## AlCuNi$_2$ (Pmmm, orthorhombic)
MACE-MPA-0 (machine-learned potential) results
volume: 12 Å^3/atom

## SnSi11 (P-4m2)
GFN1-xTB (tight binding) results
remark: doubtful: the gap is so narrow that the bands may be inverted
m$_h$* (harmonic average over directions): 0.266 m₀